Simulation summary

## ZnSnF6 [No. 148], substitutional Pb on the Sn site (Pb_Sn), on 1 of 4 sublattice sites
optB88-vdW results
calculated widest gap near the Fermi level: 2.871 eV
calculated gap between filled and empty levels: 2.871 eV

## AuCu2In4, (100)-oriented film, ~11 Å thick, indexed on the ordered crystal's axes, outermost In replaced by Ag
optB88-vdW results
calculated band gap: 0.00 eV